First-principles data

GaN [#186], Li on Ga's site at the threading mixed (a+c) dislocation, b = 1/3⟨11-23⟩, line direction [0001], slip plane (1-100), lowest-energy core found, one defect every 10.4 Å along the line / DFT (r2SCAN) / distance between lithium and its closest atom in the bulk, charge -2 2.04 Å / Löwdin charge of Li in the bulk, charge state -2 0.78 e
C [#227], interstitial Li at the Lomer edge dislocation, Burgers vector 1/2⟨110⟩, line along ⟨110⟩, glide plane (001), core structure: 5/7 ring, one defect per 10.1 Å of line / DFT (r2SCAN) (remark: the crystal between the cell's cores is strongly sheared) / dNN(Li) at the dislocation core, q = 0 1.79 Å / Löwdin charge on Li at the dislocation core in charge state 0 0.79 e / local magnetic moment of Li at the dislocation core, charge state 0 (Hirshfeld partitioning) 0.02 Bohr magnetons / distance from the dislocation core center to the most stable site, q = 0 0.4 Å / excess Voronoi volume of its most stable site in the clean dislocation core, for charge state 0 15.4 %